* gaseous Y(EtCp), name: (ethylcyclopentadienyl)yttrium: CCSD(T)//ωB97X-D3(BJ) (remark: not checked against measurements) vertical electron detachment energy of the anion 0.36 eV
* gaseous Ni(CO)3(CNMe), name: tricarbonyl(methyl isocyanide)nickel: ωB97M-V//ωB97X-D3(BJ) (remark: not checked against measurements) vertical electron detachment energy of the weakly bound anionic fragment complex 1.44 eV
* gaseous TaI5, name: tantalum pentaiodide: CCSD(T)//ωB97X-D3(BJ) (remark: not checked against measurements; this method's vertical and adiabatic electronic energies are in an impossible order, so at least one is poor; probably a little low, as the bonds to iodine come out too short) vertical electron detachment energy of the anion 2.94 eV
* gaseous MoF5(NiPr2), name: (diisopropylamido)pentafluoromolybdenum: B2GP-PLYP-D3(BJ)//ωB97X-D3(BJ) (remark: not checked against measurements; spin-contaminated) vertical electron detachment energy of the anion 4.12 eV
* gaseous BCl2(hmds), name: (bis(trimethylsilyl)amino)dichloroborane: PBE0-D3(BJ)//ωB97X-D3(BJ) (remark: not checked against measurements; the ion is at best metastable) vertical electron detachment energy of the anion 1.59 eV
* gaseous MnCp(CO)(OH2), name: aqua(carbonyl)(cyclopentadienyl)manganese: B2GP-PLYP-D3(BJ)//ωB97X-D3(BJ) (remark: not checked against measurements; spin-contaminated) vertical electron detachment energy of the weakly bound anionic fragment complex 1.19 eV